Computed values

* InSn (P63/mmc): PBEsol lowest optical phonon at the zone centre (negative if imaginary) 75.99 cm⁻¹
* ZnSnO2 (P4mm): rVV10 density 5.160 g/cm³, mean distance to the nearest neighbour 2.091 Å, lattice constant a 3.920 Å, lattice constant c 4.527 Å, mean distance from the Zn site to its 4 nearest neighbours 2.035 Å
* triclinic CaGe2O5, +3% strain along the [010] axis, no transverse cell relaxation: revPBE+D3(BJ) mean electron effective mass 0.33 electron masses
* Ta8CN7 (Pm), under uniaxial strain of -1.5% in the [100] direction: r2SCAN lattice constant a 5.534 Å, lattice constant b 6.504 Å, lattice constant c 5.761 Å, density 12.47 g/cm³, mean distance to the nearest neighbour 2.043 Å, shortest distance from N to its first shell of neighbours 1.995 Å
* Sn2GeCdO4, free-standing 2D crystal: r2SCAN (remark: doubtful) ionization potential 4.59 eV
* CuAl2-type Zr2Ni, +3% isotropic strain within the (100) plane: r2SCAN lattice constant c 5.402 Å, density 7.152 g/cm³, mean distance to the nearest neighbour 2.704 Å, shortest distance from Ni to its first shell of neighbours 2.701 Å, longest distance from Ni to its first shell of neighbours 2.811 Å, strain normal to the (100) plane -3.807 % [experiment: unstrained Zr2Ni (I4/mcm): density = 7.234 g/cm³ (single crystal, 293 K); unstrained Zr2Ni (CuAl2 type, I4/mcm): a = 6.47, c = 5.24 Å (X-ray diffraction)]
* WMoTa2S8 (P3m1): PBE+D3(BJ) lattice constant a 3.227 Å, lattice constant c 24.05 Å, density 6.874 g/cm³, mean distance to the nearest neighbour 2.434 Å, shortest distance from Ta to its first shell of neighbours 2.448 Å, longest distance from Ta to its first shell of neighbours 2.452 Å
* LiF (Fm-3m), -1% uniaxial strain along [001]: PBE lowest optical phonon at the zone centre (negative if imaginary) 268.6 cm⁻¹, mean electronic relative permittivity 2.051, long-wavelength refractive index (mean over directions) 1.432, birefringence (extraordinary less ordinary index) -0.002 [experiment: unstrained LiF (Fm-3m): electronic permittivity = 1.936 (at 589 nm, at sodium D line, not extrapolated to infinite wavelength), refractive index = 1.39 (visible spectrum)]
* KLaZr2O6 (Amm2): MACE-MPA-0 (machine-learned potential) (remark: without LO-TO splitting) highest zone-center phonon frequency 753 cm⁻¹
* Ni2AlO4 (Fd-3m): AM05 computed band gap 0.00 eV
* NaCrTeS4 (P2/m): SCAN net magnetic moment 0.43 μB per atom
* RuRh3Co2 (C2/m): PBEsol net magnetic moment 0.44 μB per atom